Task: estimate the a search for surface states (r2SCAN+rVV10) result for AgCu3Ga4Se8 (P1) (remark: may differ on a face or cut of like energy).
Answer: surface band gap (semilocal DFT) 0.59 eV

Task: estimate the a search for surface states (r2SCAN) result for ZnBe2Te3 (Imm2) (remark: may differ on a face or cut of like energy).
Answer: surface band gap (semilocal DFT) 2.05 eV

Q: What does a search for surface states (r2SCAN) give for wurtz-stannite Cu2MgSiS4?
A: The surface band gap (semilocal DFT) is 2.22 eV.

Q: What does a search for surface states (r2SCAN) give for ZnSnSbP (Cc) (remark: may differ on a face or cut of like energy; a learned potential puts a cut that couldn't be used 0.07 J/m² lower)?
A: The surface band gap (semilocal DFT) is 0.40 eV.

Task: estimate the a search for surface states (r2SCAN+rVV10) result for ordered Hg0.5Cd0.25Zn0.25S (I-4) (remark: may differ on a face or cut of like energy).
Answer: surface band gap (semilocal DFT) 0.73 eV

Task: estimate the a search for surface states (r2SCAN) result for Cu3SnP7 (P21/m) (remark: may differ on a face or cut of like energy).
Answer: surface band gap (semilocal DFT) 0.59 eV

Q: What does a search for surface states (r2SCAN+rVV10) give for ordered CdTe0.25Se0.75 (Pmm2) (remark: may differ on a face or cut of like energy)?
A: The surface band gap (semilocal DFT) is 0.80 eV.

Q: What does a search for surface states (r2SCAN) give for zircon-type ScAsO4 (I41/amd)?
A: The surface band gap (semilocal DFT) is 4.26 eV.

Task: estimate the a search for surface states (r2SCAN+rVV10, from the crystal's gap and with no slab) result for CuHgInTe3 (Cm) (remark: with no slab calculated).
Answer: surface band gap (semilocal DFT) 0.00 eV

Task: estimate the a search for surface states (r2SCAN) result for Mg6TiO8 (Fm-3m).
Answer: surface band gap (semilocal DFT) 3.68 eV

Q: What does a search for surface states (r2SCAN) give for Ba2AuScO4 (P4/mmm) (remark: may differ on a face or cut of like energy)?
A: The surface band gap (semilocal DFT) is 1.66 eV.

Task: estimate the a search for surface states (r2SCAN) result for Sr2MgWO6 (I4/m) (remark: may differ on a face or cut of like energy).
Answer: surface band gap (semilocal DFT) 2.93 eV

Q: What does a search for surface states (r2SCAN) give for normal spinel MgGa2O4 (remark: may differ on a face or cut of like energy)?
A: The surface band gap (semilocal DFT) is 3.47 eV.

Q: What does a search for surface states (r2SCAN) give for Bi12GeO20 (I23) (remark: may differ on a face or cut of like energy)?
A: The surface band gap (semilocal DFT) is 2.80 eV.

Task: estimate the a search for surface states (r2SCAN) result for scheelite-type BaWO4 (I41/a).
Answer: surface band gap (semilocal DFT) 5.13 eV

Q: What does a search for surface states (r2SCAN) give for CdP4 (P21/c)?
A: The surface band gap (semilocal DFT) is 0.62 eV.

Q: What does a search for surface states (r2SCAN) give for Ag2ZnSnS4 (I-42m)?
A: The surface band gap (semilocal DFT) is 0.72 eV.

Q: What does a search for surface states (r2SCAN+rVV10) give for Ag2ZnGeTeS3 (Cm) (remark: may differ on a face or cut of like energy; a narrow gap among heavy atoms, without spin-orbit coupling)?
A: The surface band gap (semilocal DFT) is 0.47 eV.

Task: estimate the a search for surface states (r2SCAN) result for ZnGa2GeN4 (I-42m) (remark: may differ on a face or cut of like energy).
Answer: surface band gap (semilocal DFT) 1.85 eV

Task: estimate the a search for surface states (r2SCAN+rVV10) result for TlSbTe2 (R-3m) (remark: may differ on a face or cut of like energy).
Answer: surface band gap (semilocal DFT) 0.20 eV

Q: What does a search for surface states (r2SCAN) give for zinc-blende GaAs?
A: The surface band gap (semilocal DFT) is 0.95 eV.

Q: What does a search for surface states (r2SCAN) give for Sr2PdO3 (Immm) (remark: the crystal distorts in a learned potential)?
A: The surface band gap (semilocal DFT) is 0.58 eV.

Task: estimate the a search for surface states (r2SCAN) result for ordered CdTe0.2S0.8 (I-4) (remark: may differ on a face or cut of like energy).
Answer: surface band gap (semilocal DFT) 1.36 eV

Task: estimate the a search for surface states (r2SCAN+rVV10, from the crystal's gap and with no slab) result for Cu3AsTe4 (I-42m) (remark: with no slab calculated).
Answer: surface band gap (semilocal DFT) 0.00 eV